{"formula": "La₂(SeO₄)₃", "sg": "C2/c, #15", "xc": "r2SCAN shifted to the HSE06 gap", "refractive index at 4° from [001] at a wavelength of 589 nm": 1.72, "real part of the refractive index for E ∥ b at 589 nm": 1.74, "n(589 nm) nearly ⊥ bc": 1.75}
{"formula": "CaSn2", "sg": "Cmmm", "xc": "r2SCAN", "L* (CIELAB colour)": 89, "a* value": 0.00, "yellowness (b*)": 3, "CIE 1976 a,b chroma": 3}